First-principles data

| formula | symmetry | system | theory | computed band-gap energy [eV] | measured |
|---|---|---|---|---|---|
| PH4Br | P4/nmm, No. 129 | atomically thin sheet, 2 layers | TASK | 5.00 | - |
| CsRb3Br4F4 | Amm2, No. 38 | - | HSE | 3.73 | - |
| VPtS4 | C2/m | sheet, 1 layer | r2SCAN+D3(BJ) | 0.00 | - |
| rock-salt PuAs | - | - | HSE12s | 0.00 | - |
| Sr2CuGe2 | - | (010)-oriented film, about 9 Å thick (on the ordered crystal's own axes), with Ba for the outermost Sr | r²SCAN | 0.00 | - |
| CuBiS2 | R-3m, No. 166 | (11-20) face, 8.3 Å film | HSE | 2.43 | bulk CuBiS2 (Pnma): band gap 1.65 eV (approximate value) |
| K2CdSbH | P21/m, No. 11 | (010) face, 7.2 Å film | HSE | 1.84 | - |
| TiTaCo4Ni2 | Pmm2, No. 25 | - | PBEsol+DMFT | 0.00 | - |